crystal  case  theory  remark  Cl-Hf ICOHP (avg.), added Cl attached to 1 Hf [eV]  mean ICOBI per Cl–Hf bond, added Cl with 1 Hf neighbours
hydroxylated monoclinic HfO2(-111) with 2.3 terminal and 2.3 bridging OH per nm², after adsorption of 1.5 HCl per nm²  1.31 nm² cell  r2SCAN+rVV10  from a provisional projection  -3.91  0.61